Simulation summary

[RPBE//rev-vdW-DF2] CoH(PF3)4 on the Si-terminated (111) surface of CoSi2 (remark: the same calculation in rev-vdW-DF2 missed its lab check): adsorption energy (negative if bound) = 0.27 eV, formation energy (against Co(s), HF(g), PH3(g) and H2(g)) = -5.22 eV